amorphous InGaZnO4, O atom (bonded to 2 In and 1 Ga; to 3 In and 1 Ga without the defect; 3.90 Å from the defect) at interstitial H (charge +1; as a hydroxyl; nearest metals Ga at 2.4 Å, Ga at 2.5 Å, In at 2.5 Å, In at 2.6 Å and Zn at 3.3 Å) by DFT-r2SCAN (remark: such values missed their lab check; a learned potential made the glass) -> nuclear quadrupole coupling constant C_Q of ¹⁷O -3.04 MHz, EFG tensor asymmetry 0.89